Computed values

With r2SCAN+U+rVV10, we obtain for RbK2TiBr6 (P1) an electrons per atom (filled shells, Rb 4p) of 6.0, a band centre from the valence band top (filled shells, Rb 4p) of -10.12 eV, an electrons per atom (filled shells, K 3p) of 6.0, a band centre from the valence band top (filled shells, K 3p) of -12.95 eV, an electrons per atom (filled shells, Ti 3d) of 2.4 and a band centre from the valence band top (filled shells, Ti 3d) of -2.04 eV.